| Formula | Case | Theory | Bond distance d(O–H) for the H with the most positive atomic charge [angstrom] | ZPVE [kJ mol⁻¹] | Coordination number of ruthenium |
|---|---|---|---|---|---|
| [Ru(C5HF6O2)(H2O)4]²⁺ dissolved in water | octahedral, doublet, ligand bound by 2 carbonyl O; ligand, in any protonation state: hexafluoroacetylacetonate | B3LYP-D4/C-PCM with no outer waters | 0.975 | 446.8 | 6 |